DFT results

formula, symmetry, system, method, remark, result
orthorhombic yttrium chromite, -, -, Boltzmann equation in r²SCAN, without scattering by spins, "κ_L,max/κ_L,min (r2SCAN, 300 K) 1.02; smallest principal value of the lattice thermal conductivity tensor at 300 K calculated with the r²SCAN functional 9.56 W/m-K; average lattice thermal conductivity at 300 K from the Boltzmann transport equation with r2SCAN 9.63 W/m-K"
Ba3In3N5, C2/c, -, HSE06 hybrid DFT, -, calculated minimum direct band gap 1.69 eV
SrFeTeO6, C2, start: r²SCAN, DFT (r²SCAN), -, r²SCAN bandgap before the G₀W₀ correction 0.86 eV
chalcopyrite lithium gallium telluride, -, -, "r²SCAN with the gap of HSE06, with independent particles", -, thin-film extinction coefficient (k) at λ = 365 nm 1.00; film RI at 365 nm 3.41